With DFT (PBEsol), we obtain for Cu an incompressibility of 166 GPa. As measured, Cu (Fm-3m) has a bulk modulus of 140 GPa (cold-drawn).
Calculations on SrGeH6 (Fm-3m) with DFT (PBEsol) yield an incompressibility of 28 GPa.